Within GGA-PBE, Y3Al2 in P42/mnm is found to have a theoretical band gap of 0.00 eV.